Simulation summary

Cd3Mg3S2Se4 (space group P3m1)
functional: HISS
calculated electronic band gap: 2.69 eV

TaV2W3C3 (space group P3m1)
functional: r²SCAN
ρ_calc: 13.23 g/cm^3
average nearest-neighbor distance: 2.085 angstrom
a: 3.013 angstrom
unit-cell parameter c: 13.89 angstrom
⟨d_NN⟩ (V site, 3-fold coordination): 2.035 angstrom

Cs2RbTlF4 (space group P2/m)
functional: PBEsol+D3(BJ)
ΔE_f: -2.45 eV/atom

Pd2AuSn2 (space group P-3m1)
functional: BEEF-vdW
density of states within about 0.2 eV of the Fermi energy: 0.303 states/eV per atom